Calculated properties

Within hybrid DFT (HSE06), a nearest-neighbor Ge_Zr–v_O pair in monoclinic zirconium(IV) oxide (charge +1, spin 1/2, on the O site with 3 Zr at a mean 2.09 Å, about C1 symmetry, nucleus: Zr with 7 O at 2.06 to 2.28 Å, 3.72 Å from the atom with the most spin) (remark: this charge is never the stable one) is found to have an e²qQ/h (⁹¹Zr) of -20.8 MHz, an electric field gradient asymmetry parameter of 0.30, a net unpaired spin inside the atomic Voronoi polyhedron of 0.004 electrons, a s-orbital spin population in the atom's PAW sphere of 0.001 electrons and a d contribution to the site's PAW-sphere spin magnetisation of 0.003 electrons.